First-principles data

RPBE//rev-vdW-DF2 gives loss of a C atom from CH2C* to the Rh(111) surface, leaving CH2* + C* an activation energy (Ea) relative to the adsorbed reactant state of 1.66 eV. r²SCAN gives an O atom (bonded to 2 In, 1 Ga and 1 Zn; 2.74 Å from the defect) at an O vacancy (charge 0; the missing O was bonded to 1 In, 1 Ga and 1 Zn; nearest metals Ga at 1.5 Å, Zn at 1.7 Å, In at 2.3 Å, Zn at 3.0 Å and Zn at 3.2 Å) in low-density amorphous structure of InGaZnO4 at 5.24 grams per cubic centimetre (remark: not checked against measurements; a learned potential made the glass; the structure isn't a minimum in HSE06; with the core hole its sign may differ) an O 1s binding energy shift without final-state effects, relative to the O average in the defect-free film of -0.16 eV and a defect-induced initial-state shift in the O 1s binding energy of the same atom of -0.26 eV. scalar-relativistic ωB97M-V predicts that a neutral Ni atom interacting with a neutral Rb atom in vacuum (lowest state found, referenced to the free atoms) (remark: not checked against measurements) has an interaction energy at a separation of 0.6 Å of 933.5 eV, an interaction energy at a separation of 0.7 Å of 538.3 eV, an interaction energy at a separation of 0.8 Å of 301.8 eV, an interaction energy at a separation of 0.9 Å of 175.5 eV, an interaction energy at a separation of 1 Å of 105.9 eV and an interaction energy at a separation of 1.1 Å of 65.44 eV. transition-state theory on rev-vdW-DF2//r2SCAN+rVV10 gives the reaction O-H* + O-Hf(NMe2)3* → (O)2Hf(NMe2)2* + HNMe2 (later ligand exchange; following O-H* + Hf(NMe2)4 → O-Hf(NMe2)3* + HNMe2; the grafted Hf is bonded to one O and one OH of the surface) on amorphous Ta2O5 with an areal OH density of 4.7 groups/nm² (1.27 nm² slab cell) (remark: r2SCAN+rVV10 missed its lab check on barriers; one patch of a glass that a learned potential made; the products lie above the transition state) a base-10 logarithm of the rate constant (s⁻¹) at 100 °C, with the start of the path as the reference state of 4.4, a base-10 logarithm of the rate constant (s⁻¹) at 200 °C, with the start of the path as the reference state of 6.1, a base-10 logarithm of the rate constant (s⁻¹) at 300 °C, with the start of the path as the reference state of 7.3 and a base-10 logarithm of the rate constant (s⁻¹) at 400 °C, with the start of the path as the reference state of 8.1. r2SCAN+rVV10 gives Ce-substituted Pca2₁ ZrO2, 6.25% of cation sites (biaxially strained (+1%) (001) film, single Zr30Ce2O64 SQS, coherent polarization reversal, O-crossing path through Pbcm (cation planes traversed)) (remark: this method missed its lab check; real films switch at far lower fields) a theoretical intrinsic coercivity from the steepest slope of the polarization-reversal path, forward of 13.2 MV/cm and a backward-switching intrinsic Ec, from the steepest gradient of the energy–polarization path of 13.2 MV/cm. rev-vdW-DF2 on r2SCAN+rVV10 geometries gives the reaction P=O + H2O → P(OH)-OH of one molecule with one P=O bond in phosphosilicate glass with one P to eight Si (modelled as Si32P4O74) (lowest found in a search over such bonds) (remark: barely checked against measurements; the glass is a bond-switching model; probably about 0.2 eV too low, to judge by coupled cluster on molecules) a TS energy (relative to the isolated molecule and bare glass) of 0.74 eV. r2SCAN+rVV10 gives the reaction PH3(g) → PH2* + H* (dissociative adsorption; PH2 goes to the Si atom and H to the C atom) at the two atoms of one dimer (bare Si and bare C) on clean Si(001)-2×1 (2.36 nm² cell) (remark: not checked against measurements; the adsorbed state is at another site) a precursor-state adsorption energy before reaction (negative = bound) of -1.29 eV. r2SCAN+rVV10 predicts that the reaction Si-O + H2S → Si-SH + H-O of one molecule with one Si-O bond in methyl-terminated OSG (SiCOH) with Me/Si ≈ 0.67 (Si27C18O45H54 cell) (product of the attack on Si with 3 O and 1 C neighbours, at one 1.63 Å bond chosen for a low-lying transition state, the departing O joined to 2 Si at 140° to the bond) (remark: the glass is a bond-switching model) has a distance of the departing oxygen atom from the attacked silicon atom of 3.98 angstrom, an interatomic distance from the attacked Si center to the S of the reacting molecule of 2.13 angstrom, a separation between the incoming molecule's S and the transferred H of 3.12 angstrom and a d(O_leaving–H_transferred) of 0.97 angstrom.